Simulation summary

r2SCAN+rVV10 run on hydroxylated α-Al2O3(0001) surface with 15.3 bridging OH groups per nm², C atom (in C13H17HfO; bonded to 3 H and O) of the adsorbed product of the step O-H* + Hf(MeCp)2Me(OMe) → O-Hf(MeCp)2(OMe)* + CH4, coverage 0.73 × 10¹⁴ cm⁻² (remark: the product may have lower forms) finished: shortest C–H bond length = 1.09 Å, C-H bond length (max) = 1.10 Å, length of the C–O bond = 1.39 Å, perpendicular height above the outermost heavy atom of the adsorbate-free substrate = 3.0 Å
r2SCAN+rVV10 run on (001)-oriented monoclinic HfO2 after surface hydroxylation (7.6 × 10¹⁴ OH/cm² in bridging sites), C atom (in C9H24HfN3; bonded to 3 H and N; one of 3 alike) of the adsorbed product of the step O-H* + Hf(NEtMe)4 → O-Hf(NEtMe)3* + HNEtMe, coverage 0.95 × 10¹⁴ cm⁻² (remark: the product may have lower forms) finished: shortest C–H bond length = 1.09 Å, C-H bond length (max) = 1.10 Å, length of the C–N bond = 1.47 Å, perpendicular height above the outermost heavy atom of the adsorbate-free substrate = 1.6 Å
r2SCAN+rVV10 run on a-SiO2 (4.1 OH/nm²), C atom (bonded to 3 H and N; one of 4 alike) of intact adsorbed Hf(NEtMe)4, coverage 0.69 × 10¹⁴ cm⁻² (remark: one small patch, and a learned potential made the glass; the surface is metastable, as it has a lower form; at best metastable, as a reacted form is lower) finished: shortest C–H bond length = 1.09 Å, C-H bond length (max) = 1.10 Å, length of the C–N bond = 1.45 Å, perpendicular height above the outermost heavy atom of the adsorbate-free substrate = 4.1 Å
r2SCAN+rVV10 run on Ru(0001)-p(2×2)-O (θ = 1/4, hcp sites), C atom (bonded to 3 H and N; C-N 1.46 Å; one of 4 alike) of intact adsorbed HfCp(NMe2)3, coverage 0.99 × 10¹⁴ cm⁻² finished: shortest C–H bond length = 1.09 Å, C-H bond length (max) = 1.10 Å, perpendicular height above the outermost heavy atom of the adsorbate-free substrate = 2.6 Å
r2SCAN+rVV10 run on InGaZnO4 (amorphous, bare surface), C atom (in C8H24N4Ta; bonded to 3 H and N; one of 8 alike) of the adsorbed product of the step Ta(NMe2)5 → Ta(NMe2)4* + NMe2*, coverage 0.86 × 10¹⁴ cm⁻² (remark: one small patch, and a learned potential made the glass; the product may have lower forms) finished: shortest C–H bond length = 1.09 Å, C-H bond length (max) = 1.10 Å, length of the C–N bond = 1.48 Å, perpendicular height above the outermost heavy atom of the adsorbate-free substrate = -0.3 Å
r2SCAN+rVV10 run on clean (110)-oriented RuAl surface, C atom (in C4H9S; bonded to 2 H, C and S) of reacted BuSH (split into C4H9S (on Ru) and H (on Ru)), coverage 1.00 × 10¹⁴ cm⁻² (remark: other products may be lower) finished: shortest C–H bond length = 1.09 Å, C-H bond length (max) = 1.10 Å, interatomic distance between bonded C atoms = 1.53 Å, length of the C–S bond = 1.86 Å, perpendicular height above the outermost heavy atom of the adsorbate-free substrate = 2.9 Å
r2SCAN+rVV10 run on bare MgO(100), C atom (bonded to 3 H and Al, and to Mg of the surface) of intact adsorbed AlMe3, coverage 0.71 per nm² finished: shortest C–H bond length = 1.09 Å, C-H bond length (max) = 1.10 Å, length of the C–Al bond = 2.01 Å, bond length between adsorbate C and surface Mg = 2.53 Å, perpendicular height above the outermost heavy atom of the adsorbate-free substrate = 2.6 Å
r2SCAN+rVV10 run on adsorbate-free β-Si3N4(0001), C atom (in CH3; bonded to 3 H, and to Si of the surface) of reacted SiMe3(NMe2) (split into C4H11NSi (on N and Si), H (on N) and CH3 (on Si)), coverage 0.67 × 10¹⁴ cm⁻² (remark: the surface is metastable, as it has a lower form; other products may be lower) finished: shortest C–H bond length = 1.08 Å, C-H bond length (max) = 1.09 Å, bond length between adsorbate C and surface Si = 1.86 Å, perpendicular height above the outermost heavy atom of the adsorbate-free substrate = 1.3 Å
r2SCAN+rVV10 run on (-111)-oriented monoclinic ZrO2 after surface hydroxylation (4.5 × 10¹⁴ OH/cm² in bridging sites), C atom (bonded to 3 H and N; one of 2 alike) of intact adsorbed SiMe3(NMe2), coverage 0.75 × 10¹⁴ cm⁻² (remark: a bond of the surface opens) finished: shortest C–H bond length = 1.09 Å, C-H bond length (max) = 1.10 Å, length of the C–N bond = 1.48 Å, perpendicular height above the outermost heavy atom of the adsorbate-free substrate = 1.4 Å
r2SCAN+rVV10 run on gaseous tetrakis(dimethylamido)molybdenum (Mo(NMe2)4), C atom (bonded to 3 H and N; one of 8 alike), molecule in vacuo finished: shortest C–H bond length = 1.09 Å, C-H bond length (max) = 1.10 Å, length of the C–N bond = 1.45 Å
r2SCAN+rVV10 run on bare Rh(111) surface, C atom (bonded to 3 H and N; one of 8 alike) of intact adsorbed Hf(NMe2)4, coverage 1.01 × 10¹⁴ cm⁻² finished: shortest C–H bond length = 1.09 Å, C-H bond length (max) = 1.11 Å, length of the C–N bond = 1.47 Å, perpendicular height above the outermost heavy atom of the adsorbate-free substrate = 2.8 Å
r2SCAN+rVV10 run on Ir(111), with a quarter layer of O in fcc hollows (2×2), C atom (in C3H5O; bonded to 2 H and 2 C) of reacted EtCOOH (split into C3H5O (on Ir and O) and OH (on Ir)), coverage 0.98 per nm² (remark: other products may be lower) finished: shortest C–H bond length = 1.09 Å, C-H bond length (max) = 1.10 Å, shortest C–C bond length = 1.50 Å, maximum C–C bond length = 1.52 Å, perpendicular height above the outermost heavy atom of the adsorbate-free substrate = 2.9 Å
r2SCAN+rVV10 run on gaseous tris(dimethylamido)bismuth (Bi(NMe2)3), C atom (bonded to 3 H and N; one of 6 alike), isolated molecule finished: shortest C–H bond length = 1.09 Å, C-H bond length (max) = 1.10 Å, length of the C–N bond = 1.45 Å
r2SCAN+rVV10 run on gaseous tris(tert-butyl)aluminium (Al(tBu)3), C atom (bonded to 3 H and C; one of 9 alike), molecule in vacuo finished: shortest C–H bond length = 1.09 Å, C-H bond length (max) = 1.10 Å, interatomic distance between bonded C atoms = 1.53 Å
r2SCAN+rVV10 run on bare Cu(111) surface, C atom (bonded to 2 H, and to 3 Cu of the surface) of intact adsorbed CH2, coverage 1.14 × 10¹⁴ cm⁻² finished: shortest C–H bond length = 1.10 Å, C-H bond length (max) = 1.11 Å, shortest C–Cu bond length to the surface = 1.96 Å, longest adsorbate–surface C–Cu bond = 2.04 Å, perpendicular height above the outermost heavy atom of the adsorbate-free substrate = 1.4 Å
r2SCAN+rVV10 run on hydroxylated wurtzite ZnO(0001) surface with 5.6 OH per nm² in bridge sites, C atom (in C6H18N3Sn; bonded to 3 H and N; one of 6 alike) of the adsorbed product of the step O-H* + Sn(NMe2)4 → O-Sn(NMe2)3* + HNMe2, coverage 0.92 × 10¹⁴ cm⁻² (remark: the slab has an unscreened polarization field; the product may have lower forms) finished: shortest C–H bond length = 1.09 Å, C-H bond length (max) = 1.10 Å, length of the C–N bond = 1.44 Å, perpendicular height above the outermost heavy atom of the adsorbate-free substrate = 4.2 Å
r2SCAN+rVV10 run on bare Mo(110), C atom (in CH3; bonded to 3 H, and to 3 Mo of the surface) of reacted SiMe2(NMe2)2 (split into C5H15N2Si (on Mo) and CH3 (on Mo)), coverage 0.89 per nm² (remark: other products may be lower) finished: shortest C–H bond length = 1.10 Å, C-H bond length (max) = 1.15 Å, shortest C–Mo bond length to the surface = 2.36 Å, longest adsorbate–surface C–Mo bond = 2.44 Å, perpendicular height above the outermost heavy atom of the adsorbate-free substrate = 1.8 Å
r2SCAN+rVV10 run on clean (100)-oriented TiN surface, C atom (bonded to 3 H and N; one of 2 alike) of intact adsorbed HNMe2, coverage 0.86 × 10¹⁴ cm⁻² finished: shortest C–H bond length = 1.09 Å, C-H bond length (max) = 1.10 Å, length of the C–N bond = 1.47 Å, perpendicular height above the outermost heavy atom of the adsorbate-free substrate = 2.9 Å
r2SCAN+rVV10 run on gaseous tris(dimethylamido)(isopropyl)tin (Sn(iPr)(NMe2)3), C atom (bonded to 3 H and C; one of 2 alike), isolated molecule finished: shortest C–H bond length = 1.09 Å, C-H bond length (max) = 1.10 Å, interatomic distance between bonded C atoms = 1.53 Å
r2SCAN+rVV10 run on gaseous (3-aminopropyl)triethoxysilane (APTES), C atom (bonded to 2 H, N and C), molecule in vacuo finished: shortest C–H bond length = 1.09 Å, C-H bond length (max) = 1.10 Å, length of the C–N bond = 1.47 Å, interatomic distance between bonded C atoms = 1.52 Å
r2SCAN+rVV10 run on bare NiAl(110), C atom (bonded to 2 H, C and Al; one of 2 alike) of intact adsorbed AlEt3, coverage 1.08 per nm² finished: shortest C–H bond length = 1.09 Å, C-H bond length (max) = 1.10 Å, interatomic distance between bonded C atoms = 1.53 Å, length of the C–Al bond = 2.00 Å, perpendicular height above the outermost heavy atom of the adsorbate-free substrate = 3.2 Å